Computed values

## monoclinic Ga4TiO8 (#12), Ga(i)
HSE06 results
transition level above valence band (+3/+1): 3.21 eV
transition level below conduction band (+3/+1): 1.05 eV

## trigonal SrZn2As2 (#164), Al(Zn)
HSE06 results
transition level above valence band (+1/0): 1.14 eV
transition level below conduction band (+1/0): 0.00 eV

## rhombohedral NaDySe2 (#166), H(i)
r2SCAN+rVV10 with HSE06 band edges results
remark: 4f levels left out
transition level above valence band (+1/-1): 1.41 eV
transition level below conduction band (+1/-1): 1.21 eV

## trigonal ScSiTe3 (#162), F(Te)
HSE06 results
transition level above valence band (+1/-1): 1.04 eV
transition level below conduction band (+1/-1): 0.20 eV

## tetragonal CaAl2Te4 (#125), Al(Te)
HSE06 results
remark: further charges may be stable
transition level above valence band (-1/-2): 1.92 eV
transition level below conduction band (-1/-2): 0.06 eV

## ZnTe (P63mc), In on Zn's site, site 2b at 1/3 2/3 0.75
HSE06 results
transition level above valence band (+1/-1): 1.83 eV
transition level below conduction band (+1/-1): 0.50 eV

## hexagonal La3CuSnSe7 (#173), N(Se), Wyck. 2b, frac. coords. 1/3 2/3 0.19
HSE06 results
remark: further charges may be stable
transition level above valence band (0/-1): 0.42 eV
transition level below conduction band (0/-1): 1.76 eV

## InS (Pnnm), F on S's site
HSE06 results
transition level above valence band (+1/-1): 1.79 eV
transition level below conduction band (+1/-1): 0.41 eV

## orthorhombic La2WO6 (#31), Vac(La), position 2a, x/a = 0, y/b = 0.04, z/c = 0
r2SCAN with HSE06 band edges results
remark: further charges may be stable
transition level above valence band (0/-1): 1.57 eV
transition level below conduction band (0/-1): 2.77 eV
transition level above valence band (-1/-3): 1.61 eV
transition level below conduction band (-1/-3): 2.73 eV

## GaP, nearest-neighbor Si(Ga)–O(P) pair
r2SCAN results
remark: O_P–Si_Ga(-2) has rearranged away from the named sites
transition level above valence band (0/-2): 1.61 eV

## monoclinic La2Si2O7 (#12), Cl(O), 8j, frac. coords. 0.23 0.14 0.23
DD-RSH-CAM results
transition level above valence band (+1/-1): 6.12 eV
transition level below conduction band (+1/-1): 2.01 eV

## orthorhombic BaCaZnP2 (#36), C(P), position 4a, x/a = 0, y/b = 0.16, z/c = 0.55
r2SCAN+rVV10 with HSE06 band edges results
transition level above valence band (0/-1): 0.52 eV
transition level below conduction band (0/-1): 0.68 eV

## hexagonal ZnO (#186), Vac(O), Wyck. 2b, frac. coords. 1/3 2/3 0.29
DD-RSH-CAM results
remark: further charges may be stable
transition level above valence band (+2/0): 2.63 eV
transition level below conduction band (+2/0): 1.15 eV

## monoclinic HfAs2O7 (#14), H(i)
DD-RSH-CAM results
transition level above valence band (+1/-1): 5.98 eV
transition level below conduction band (+1/-1): 2.89 eV

## Ba3InSe4Br (I4/mcm), Br vacancy
HSE06 results
transition level above valence band (+1/-1): 2.05 eV
transition level below conduction band (+1/-1): 1.10 eV

## BaBPO5 (P3221), Be on B's site
HSE06 results
remark: further charges may be stable
transition level above valence band (+1/0): 0.61 eV
transition level below conduction band (+1/0): 6.92 eV
transition level above valence band (0/-1): 0.89 eV
transition level below conduction band (0/-1): 6.64 eV